Computed values

Al$_{4}$Ge$_{3}$Se$_{4}$Si (Pm) by the RPA on a reaction (on r2SCAN's orbitals) => ΔE (RPA) for Se(s) loss 1.96 eV per Se atom
La2NiO5 (P21/c) by r2SCAN+U => mass per unit volume 6.99 g/cm³, formation energy with respect to competing phases 82 meV per atom, Fermi-level density of states 0.15 per eV per atom
Ba3Mn2Cu4As2Te4 (I4/mmm) by r2SCAN+rVV10 => average volume per atom 24.6 Å^3/atom
Y2Zr2O2N2I3F (C2/m) by r2SCAN+rVV10 => bulk modulus 43 GPa